Simulation summary

Q: What does r2SCAN+rVV10 give for the etch step CHF3(g) → CHF2 (on 3 Ti) + F (on 3 Ti) (CHF3 breaking its C-F bond) on clean TiN(111) surface with titanium termination (0.93 nm² cell) (remark: r2SCAN+rVV10's magnetism here may be an artefact)?
A: The r(F-C) at the TS, bond broken is 1.70 Å and the lower limit of the imaginary vibrational frequency at the transition state is 672 1/cm.